DFT results

When a pair of neutral Ti and Pd atoms in vacuum (lowest-lying state found, central collision (b = 0), energy in the centre-of-mass frame) is calculated with scalar-relativistic CCSD(T) (remark: not checked against measurements), the closest-approach distance at 1000 eV is 0.596 Å and the closest-approach distance at 3000 eV is 0.4099 Å.
We ran scalar-relativistic PBE0 on a pair of neutral S and Mo atoms in vacuum (lowest-lying state found, central collision (b = 0), energy in the centre-of-mass frame) (remark: not checked against measurements) and found that its closest-approach distance at 1 eV is 1.669 Å, its closest-approach distance at 3 eV is 1.608 Å, its closest-approach distance at 10 eV is 1.469 Å, its closest-approach distance at 30 eV is 1.278 Å, its closest-approach distance at 100 eV is 1.020 Å and its closest-approach distance at 300 eV is 0.784 Å.
When a pair of neutral Mg and Fe atoms in vacuum (lowest-lying state found, central collision (b = 0), energy in the centre-of-mass frame) is calculated with scalar-relativistic Hartree-Fock (remark: not checked against measurements), the closest-approach distance at 3 eV is 2.017 Å, the closest-approach distance at 10 eV is 1.507 Å, the closest-approach distance at 30 eV is 1.175 Å, the closest-approach distance at 100 eV is 0.892 Å, the closest-approach distance at 300 eV is 0.644 Å and the closest-approach distance at 1000 eV is 0.4271 Å.
When a pair of neutral F and Zr atoms in vacuum (lowest-lying state found, central collision (b = 0), energy in the centre-of-mass frame) is calculated with scalar-relativistic ωB97M-V (remark: not checked against measurements), the closest-approach distance at 1 eV is 1.380 Å, the closest-approach distance at 3 eV is 1.340 Å, the closest-approach distance at 10 eV is 1.238 Å, the closest-approach distance at 30 eV is 1.076 Å, the closest-approach distance at 100 eV is 0.856 Å and the closest-approach distance at 300 eV is 0.661 Å.
When an isolated pair of neutral Si and Zr atoms (lowest electronic state found, head-on collision, by centre-of-mass energy) is calculated with scalar-relativistic Hartree-Fock (remark: not checked against measurements), the closest-approach distance at 1000 eV is 0.518 Å and the closest-approach distance at 3000 eV is 0.3434 Å.
When an isolated pair of neutral Kr and Lu atoms (lowest electronic state found, head-on collision, by centre-of-mass energy) is calculated with scalar-relativistic ωB97M-V (remark: not checked against measurements), the closest-approach distance at 1000 eV is 0.679 Å and the closest-approach distance at 3000 eV is 0.501 Å.
When a pair of neutral Ti and Ag atoms in vacuum (lowest-lying state found, central collision (b = 0), energy in the centre-of-mass frame) is calculated with scalar-relativistic PBE0 (remark: not checked against measurements), the closest-approach distance at 1000 eV is 0.599 Å and the closest-approach distance at 3000 eV is 0.4124 Å.
When an isolated pair of neutral Ar and Rh atoms (lowest electronic state found, head-on collision, by centre-of-mass energy) is calculated with scalar-relativistic r2SCAN (remark: not checked against measurements), the closest-approach distance at 1 eV is 2.034 Å, the closest-approach distance at 3 eV is 1.813 Å, the closest-approach distance at 10 eV is 1.561 Å, the closest-approach distance at 30 eV is 1.303 Å, the closest-approach distance at 100 eV is 1.025 Å and the closest-approach distance at 300 eV is 0.801 Å.
When a pair of neutral Ru and In atoms in vacuum (lowest-lying state found, central collision (b = 0), energy in the centre-of-mass frame) is calculated with scalar-relativistic ωB97M-V (remark: not checked against measurements), the closest-approach distance at 1 eV is 2.014 Å, the closest-approach distance at 3 eV is 1.906 Å, the closest-approach distance at 10 eV is 1.713 Å, the closest-approach distance at 30 eV is 1.483 Å, the closest-approach distance at 100 eV is 1.200 Å and the closest-approach distance at 300 eV is 0.943 Å.
When a pair of neutral He and Cr atoms in vacuum (lowest-lying state found, central collision (b = 0), energy in the centre-of-mass frame) is calculated with scalar-relativistic PBE0 (remark: not checked against measurements), the closest-approach distance at 1 eV is 1.654 Å, the closest-approach distance at 3 eV is 1.348 Å, the closest-approach distance at 10 eV is 1.053 Å, the closest-approach distance at 30 eV is 0.803 Å, the closest-approach distance at 100 eV is 0.543 Å and the closest-approach distance at 300 eV is 0.3661 Å.
We ran scalar-relativistic r2SCAN on a pair of neutral Sr and Ta atoms in vacuum (lowest-lying state found, central collision (b = 0), energy in the centre-of-mass frame) (remark: not checked against measurements; lacks spin-orbit coupling, which matters here) and found that its closest-approach distance at 1 eV is 2.147 Å, its closest-approach distance at 3 eV is 1.975 Å, its closest-approach distance at 10 eV is 1.727 Å, its closest-approach distance at 30 eV is 1.473 Å and its closest-approach distance at 100 eV is 1.185 Å.
When a pair of neutral V and Fe atoms in vacuum (lowest-lying state found, central collision (b = 0), energy in the centre-of-mass frame) is calculated with scalar-relativistic MP2 (remark: not checked against measurements), the closest-approach distance at 100 eV is 0.869 Å, the closest-approach distance at 300 eV is 0.687 Å, the closest-approach distance at 1000 eV is 0.508 Å and the closest-approach distance at 3000 eV is 0.3453 Å.
When an isolated pair of neutral Cl atoms (lowest electronic state found, head-on collision, by centre-of-mass energy) is calculated with scalar-relativistic PBE0 (remark: not checked against measurements), the closest-approach distance at 1 eV is 1.574 Å, the closest-approach distance at 3 eV is 1.507 Å, the closest-approach distance at 10 eV is 1.367 Å, the closest-approach distance at 30 eV is 1.184 Å, the closest-approach distance at 100 eV is 0.945 Å and the closest-approach distance at 300 eV is 0.682 Å.
When a pair of neutral Ge and Re atoms in vacuum (lowest-lying state found, central collision (b = 0), energy in the centre-of-mass frame) is calculated with scalar-relativistic MP2 (remark: not checked against measurements; lacks spin-orbit coupling, which matters here; less sure, as one determinant describes the pair poorly), the closest-approach distance at 10 eV is 1.589 Å and the closest-approach distance at 30 eV is 1.388 Å.
We ran scalar-relativistic Hartree-Fock on an isolated pair of neutral Ne and Mn atoms (lowest electronic state found, head-on collision, by centre-of-mass energy) (remark: not checked against measurements) and found that its closest-approach distance at 1000 eV is 0.4035 Å and its closest-approach distance at 3000 eV is 0.2542 Å.
We ran scalar-relativistic r2SCAN on a pair of neutral O and Sb atoms in vacuum (lowest-lying state found, central collision (b = 0), energy in the centre-of-mass frame) (remark: not checked against measurements) and found that its closest-approach distance at 1 eV is 1.449 Å, its closest-approach distance at 3 eV is 1.405 Å, its closest-approach distance at 10 eV is 1.301 Å, its closest-approach distance at 30 eV is 1.148 Å, its closest-approach distance at 100 eV is 0.917 Å and its closest-approach distance at 300 eV is 0.684 Å.